First-principles data

formula & case & method & remark & highest zone-center phonon [cm-1] \\
\hline
AgBiPCl & sheet, -1% biaxial strain in its plane & LDA & without LO-TO splitting & 318 \\